Compound; Space group; Case; Theory; Remark; Result
PbSi₂N₄; No. 122; -; PBE; without LO-TO splitting; highest optical phonon frequency at Γ 889 1/cm
Co₄GeSi₃; No. 146; uniaxial strain ε = -1% along [11̄00]; MACE-MPA-0 (machine-learned potential); -; volume 11 Å³ per atom
GeBi₂Te₄; -; ultrathin sheet, ε_biax = +1% in plane; r²SCAN; -; computed smallest direct gap 0.753 eV
FeCoO₄; -; ultrathin sheet, ε_biax = +4% in plane; LDA; -; E_vac − E_F 7.5 eV